Computed values

r2SCAN run on Zr2Mn5Sn3 (I4/mmm) finished: magnetic moment = 1.10 μB per atom
r2SCAN+rVV10 run on ZnSn₂Sb₂ (P3m1, no. 156) finished: magnetic moment = 0.00 μB per atom
r2SCAN run on Sc₂PtGe (P2₁/m, no. 11) finished: magnetic moment = 0.00 μB per atom
r2SCAN run on Bi₃Th₄PaO₁₅ (R3m, no. 160) finished: magnetic moment = 0.00 μB per atom
r2SCAN+rVV10 run on Sn₃O₂ (R3̄m, no. 166) finished: magnetic moment = 0.00 μB per atom
r2SCAN run on TiAlB₄ (Immm, no. 71) finished: magnetic moment = 0.00 μB per atom
r2SCAN run on LaSc₃Si₃ (Cmcm, no. 63) finished: magnetic moment = 0.00 μB per atom
r2SCAN+U run on ZnNi3FeRuO8 (R3m) finished: magnetic moment = 0.00 μB per atom
r2SCAN run on YFeIr (P4₁22, no. 91) finished: magnetic moment = 0.88 μB per atom
r2SCAN run on Mn₂CoSi₃ (P3, no. 143) finished: magnetic moment = 0.67 μB per atom
r2SCAN run on CdBe₂O₃ (Imm2, no. 44) finished: magnetic moment = 0.00 μB per atom
r2SCAN+rVV10 run on KTeCl₆ (C2/c, no. 15) (remark: the magnetic order is undecided) finished: magnetic moment = 0.12 μB per atom